First-principles data

formula, space group, case, method, remark, ΔEf [eV]
MoNi9Ga2, P4/mmm, "neutral Mo-on-Ga antisite defect, 48-atom cell, from the pure elements", r²SCAN+rVV10, -, 1.58
PbGe2F6, C2/m, "neutral Pb interstitial, 36-atom cell, from the pure elements", LAK, doubtful: it includes the strain energy of another functional's geometry, 3.63